Computed values

- O1 Si1 Y1(11-20) [#166], 7.5 Å thick film: rev-vdW-DF2 valence band maximum below the vacuum level 3.82 eV
- Mo2 N4 Ti1 V1(11-20) [#156], 5.6 Å thick film: DFT (PBEsol) density of states within about 0.2 eV of the Fermi energy 0.722 states/eV per atom
- Au2 Ca1 Cu1 In3 Y2(110) [#38], 7.1 Å thick film: r2SCAN meta-GGA (remark: doubtful) density of states within about 0.2 eV of the Fermi energy 0.498 states/eV per atom
- Ge1 Hg1 Te4 Tl2(100) [#121], 12.5 Å thick film: HISS calculated band gap 1.27 eV
- Zr2TeSe [Pmc21]: vdW-DF-cx ΔE_f -1.10 eV/atom
- Ti3Fe [Cmcm], neutral Ti vacancy (14-fold site), 24-atom cell: DFT (PBEsol) density of states within about 0.4 eV of the Fermi energy 1.292 states/eV per atom
- Cs2 H2 S1 Se1 [#2]: r2SCAN+D3(BJ) (remark: doubtful) reciprocal of the direction-averaged inverse hole effective mass 1.198 m0
- Au2 Nb3 [#139], Mo on the Au site (Mo(Au)), 1 in every 10 substituted: PET-OMat-S (machine-learned potential) energy of substitution 1.18 eV
- Au2 Pd3 Sn2(001) [#12], 13.1 Å thick film: HSE06 hybrid DFT density of states within about 0.2 eV of the Fermi energy 0.296 states/eV per atom
- Bi3SeS3 [P21/m]: r2SCAN meta-GGA isotropic shear modulus μ (Hill approximation) 16.01 GPa, Young's modulus (Voigt–Reuss–Hill average) 42.26 GPa, ν (Hill average) 0.320, aggregate compressional wave velocity V_P 3.026 km s⁻¹, speed of sound (shear waves, polycrystal) 1.557 km s⁻¹, Debye temperature (elastic) 169.3 K
- IrRh2Al8 [P1], neutral Rh-on-Al antisite (site 8 of 8), 33-atom cell: r2SCAN meta-GGA density of states within about 0.4 eV of the Fermi energy 0.333 states/eV per atom
- Cl2 Cs1 Tl1 [#160]: PET-OMat-S (machine-learned potential) ΔE_f -1.62 eV/atom
- RbMgRhCl6 [P312]: DFT (PBEsol) lowest Γ-point phonon frequency excluding acoustic modes (imaginary reported as negative) 55.94 cm⁻¹
- Ni1 Pt1 Te10 [#12]: HSE06 hybrid DFT density of states within about 0.4 eV of the Fermi energy 0.297 states/eV per atom
- TlPtAsO6 [P312], (11-20) surface, 10.2 Å film: r2SCAN meta-GGA E_surf 1.45 J m⁻²
- LiNbO3-type ZnTiO3 [#161], Sn on the Ti site (Sn(Ti)), 1 in every 8 substituted: DFT (PBEsol) energy of substitution 4.34 eV
- Fe5As [Cmmm]: HSE06 hybrid DFT magnetization M 2.28 μB/atom
- Hg3 In1 Mg3 Tl2 Y3 [#44]: PET-MAD-S 1.6 (machine-learned potential) isotropic shear modulus μ (Hill approximation) 12.82 GPa, Young's modulus (Voigt–Reuss–Hill average) 35.77 GPa, max. Γ phonon freq. (computed cell) 192.8 cm⁻¹, alloy formation enthalpy from the F-43m parent compounds MgYHgTl and MgYHgIn -0.791 meV per atom, ν (Hill average) 0.395, aggregate compressional wave velocity V_P 2.936 km s⁻¹
- Au1 Ga5 Ti6(001) [#71], 17.7 Å thick film: DFT (PBEsol) E_surf 1.71 J m⁻²
- As1 Cd1 Sb1 Sn1 [#9]: r2SCAN+D3(BJ)-ATM ΔE_f -0.11 eV/atom
- Al3 In3 P5 Sb1 [#6], Fe on the Al site (Fe(Al)) (site 3 of 3), 1 in every 6 substituted: HSE06 hybrid DFT (remark: doubtful: it includes the strain energy of another functional's geometry) energy of substitution 1.56 eV
- Ge1 Ir1 La1(11-20) [#194], 4.3 Å thick film: r2SCAN meta-GGA E_surf 1.14 J m⁻²
- Cr1 Mo2 N1 Pd1 [#123]: HSE06 hybrid DFT (remark: doubtful) highest spin moment of any atom 3.040 μ_B
- Ba1 Ge1 P1 Rh2(100) [#107], 6.0 Å thick film: HSE12s+SOC density of states within about 0.2 eV of the Fermi energy 0.385 states/eV per atom
- In5As2P2Sb [P1]: MACE-MPA-0 (machine-learned potential) volume 29.4 Å³/atom
- Hf6CN2 [P-31m]: optB88-vdW density of states within about 0.4 eV of the Fermi energy 0.713 states/eV per atom
- 3R-InSe: HSE06@PBE calculated band gap 1.00 eV [observed: band gap = 1.25 eV (γ, single crystal, 298 K, PL peak energy, exfoliated multilayer flake about 20 nm thick, photoluminescence)]
- Pt6Ni5Zn [Immm], (001) surface, 11.4 Å film: r2SCAN meta-GGA (remark: doubtful) E_surf 2.30 J m⁻²
- Al8 Pt5 Ru3 [#221]: LAK volume 14.0 Å³/atom
- MnFePdNi [P3m1], (11-20) surface, 7.7 Å film: r2SCAN meta-GGA (remark: doubtful) E_surf 1.82 J m⁻²
- Co2 Hf1 Sc1 [#123]: r2SCAN meta-GGA magnetization M 0.29 μB/atom
- Ba1 Ga5, thin (10-10)-oriented layer, thickness ~8 Å, Au replacing the outermost Ga atoms: DFT (PBEsol) (remark: doubtful) density of states within about 0.2 eV of the Fermi energy 0.428 states/eV per atom